HSE06-D3(BJ)//r2SCAN+rVV10 with a ωB97M-V cluster correction predicts that the reaction O-H* + O-SiHMe(OEt)* → (O)2SiHMe* + EtOH (later ligand exchange; following O-H* + SiHMe(OEt)2 → O-SiHMe(OEt)* + EtOH; the grafted Si is bonded to one O of the surface) on amorphous SiO2 with a surface OH density of 4.1 nm⁻² (1.45 nm² cell) (remark: r2SCAN+rVV10 missed its lab check on barriers; one patch of a glass that a learned potential made; the reference surface relaxed to a lower form) has an Ea of 1.53 eV and an E(TS) − E(adsorbed products) of 1.11 eV.
rev-vdW-DF2//r2SCAN+rVV10 predicts that the etch step (*Si)2(*SiCl)SiCl + ClF(g) → (*Si)2SiClF + *SiCl2 (ClF breaking the Si-Si dimer bond) on Cl-terminated Si(100)-(2×1) (one Cl per dimer atom) (1.18 nm² cell) (remark: r2SCAN+rVV10 missed its lab check on barriers; a lower path may exist; for an etchant aimed at that atom, though a free one may go elsewhere) has an Ea (from the adsorbed state) of 0.52 eV, a relative TS energy (separated reactants = 0) of 0.30 eV and an overall barrier height (largest energy of any state relative to any preceding state) of 0.52 eV.
HSE06-D3(BJ)//r2SCAN+rVV10 predicts that the reaction Ge2H6(g) → Ge2H5* + H* (dissociative adsorption; Ge2H5 goes to the Ge adatom and H to the Ge rest atom) at an adatom and the nearest rest atom (bare Ge and bare Ge) on clean Ge(111)-2x2, adatom model (1.66 nm² cell) (remark: r2SCAN+rVV10 missed its lab check on barriers; a lower path may exist) has an Ea from the adsorbed state of 1.06 eV, a saddle-point energy relative to the separated reactants of 0.50 eV, a barrier for the reverse reaction of 1.90 eV and an energetic span δE, max(Ej − Ei) with state j after state i of 1.06 eV.
HSE06-D3(BJ)//r2SCAN+rVV10 predicts that the etch step (*N)2(*NH)SiCl + HF(g) → (*N)2(*NH)SiF + HCl(g) (HF replacing Cl) on β-Si3N4(0001) surface with 6.0 NH2 groups and 6.0 NH groups per nm² (1.50 nm² cell) (remark: r2SCAN+rVV10 missed its lab check on barriers) has an Ea (from the adsorbed state) of 1.85 eV.